[OFR2] InSbSSe2 (space group P3m1), +0.5% axial strain in the [11-20] direction: orientationally averaged effective hole mass (harmonic average) = 0.529 m₀, median optical transition energy = 3.122 eV
[r2SCAN+D3(BJ)] Lu2Se3 (space group R-3m): orientationally averaged effective hole mass (harmonic average) = 0.614 m₀, median optical transition energy = 5.467 eV
[SCAN+rVV10] CsNa2VO4 (space group I-42m) (remark: doubtful): orientationally averaged effective hole mass (harmonic average) = 2.039 m₀
[PBEsol] HgMg2Zn2STe4 (space group P1): orientationally averaged effective hole mass (harmonic average) = 0.268 m₀
[SG4] wolframite-type GaTaO4 (space group P2/c), +2% biaxial strain in the (001) plane (remark: doubtful): orientationally averaged effective hole mass (harmonic average) = 1.599 m₀
[LDA] BaHfSb2O8 (space group C2/m), -0.75% biaxial strain parallel to (001) (remark: doubtful): orientationally averaged effective hole mass (harmonic average) = 3.084 m₀
[r2SCAN+D3(BJ)] In2AlGaSe6 (space group R3m), uniaxial strain ∥ [11-20]: +1.5%, transverse dimensions constant: orientationally averaged effective hole mass (harmonic average) = 0.703 m₀, strain energy per atom = 1.642 meV/atom, tension-positive uniaxial stress = 1.426 GPa
[PBEsol] LiAlSe2 (space group I-42d): orientationally averaged effective hole mass (harmonic average) = 0.537 m₀
[r2SCAN+SOC] fergusonite LuNbO4 (space group C2/c), +2% axial strain in the [010] direction: orientationally averaged effective hole mass (harmonic average) = 1.867 m₀, strain energy per atom = 2.984 meV/atom, tension-positive uniaxial stress = 3.960 GPa
[HLE16] Li2C2N2SeS (space group Pm) (remark: doubtful): orientationally averaged effective hole mass (harmonic average) = 2.148 m₀
[r2SCAN+D3(BJ)] In2SeS (space group P-6m2), +2% (0001) biaxial strain, out-of-plane dimension fixed: orientationally averaged effective hole mass (harmonic average) = 0.247 m₀, strain energy per atom = 6.600 meV/atom, average in-plane stress (tensile positive) = 1.847 GPa
[r2SCAN] In2ScB2N5 (space group R3m) (remark: doubtful): orientationally averaged effective hole mass (harmonic average) = 0.580 m₀